- C10H16N2S2 (C2/c): r2SCAN+rVV10 number of electrons in occupied 3p states per S atom 4.4, occupied S 3p band centre relative to the VBM -1.27 eV
- SrLa3Al8 (R3m): r²SCAN single-crystal elastic constant C11 127 GPa, single-crystal elastic constant C12 32.6 GPa, single-crystal elastic constant C13 35.5 GPa, single-crystal elastic constant C33 126 GPa, single-crystal elastic constant C44 48.8 GPa, single-crystal elastic constant C14 3.6 GPa
- lanthanum nickel iridium silicide La2Ni3IrSi4 (P4mm): r²SCAN ratio of absorption cross-section to particle volume for a small sphere suspended in water at wavelengths of 400 to 700 nm 21 μm²/μm³, ratio of absorption cross-section to particle volume for a small sphere suspended in water at wavelengths of 700 to 1350 nm 6.9 μm²/μm³
- ruthenium zirconium silicide Ru2ZrSi (Cmcm): r²SCAN ratio of absorption cross-section to particle volume for a small sphere suspended in water at wavelengths of 400 to 700 nm 9.8 μm²/μm³, ratio of absorption cross-section to particle volume for a small sphere suspended in water at wavelengths of 700 to 1350 nm 3.3 μm²/μm³
- Sc-Ag-In compound ScAgIn2 (P4/mmm): r²SCAN Sc 3d partial density of states at the Fermi level per eV per Sc atom 1.19, Ag 4d partial density of states at the Fermi level per eV per Ag atom 0.10, In 5s partial density of states at the Fermi level per eV per In atom 0.050, In 5p partial density of states at the Fermi level per eV per In atom 0.36
- strontium copper germanide SrCuGe (Imm2): r²SCAN number of electrons in occupied 3d states per Cu atom 9.8, occupied Cu 3d band centre relative to E_F -3.10 eV, number of electrons in occupied 4s states per Ge atom 1.7, occupied Ge 4s band centre relative to E_F -8.51 eV, number of electrons in occupied 4p states per Ge atom 3.7, occupied Ge 4p band centre relative to E_F -2.40 eV
- copper vanadium oxide CuV2O6 (C2/c): r2SCAN+U number of electrons in occupied 3d states per Cu atom 9.1, occupied Cu 3d band centre relative to the VBM -2.98 eV, number of electrons in occupied 3d states per V atom 2.9, occupied V 3d band centre relative to the VBM -3.27 eV, number of electrons in occupied 2p states per O atom 4.8, occupied O 2p band centre relative to the VBM -2.36 eV
- Fe2PtCu (P4/mmm): r²SCAN N(E_F) 0.53 per eV per atom
- Ni-Cu-Zn compound Ni3CuZn4 (I4/mmm): r²SCAN ratio of absorption cross-section to particle volume for a small sphere suspended in water at wavelengths of 400 to 700 nm 22 μm²/μm³, ratio of absorption cross-section to particle volume for a small sphere suspended in water at wavelengths of 700 to 1350 nm 5.2 μm²/μm³
- manganese indium bromide Mn3In2Br8 (C2/m): r2SCAN+U+rVV10 distance to the convex hull 48 meV atom⁻¹, calculated density 4.21 g cm⁻³
- SiAsTe3 (R-3): GW (G0W0 from r2SCAN) calculated E_g 1.1 eV
- K2SiO2(NH2)2 (P21/c): r²SCAN average QTAIM atomic volume of K 18.9 Å^3, average QTAIM atomic volume of Si 3.1 Å^3, average QTAIM atomic volume of O 18.1 Å^3, average QTAIM atomic volume of N 17.0 Å^3, average QTAIM atomic volume of H 3.4 Å^3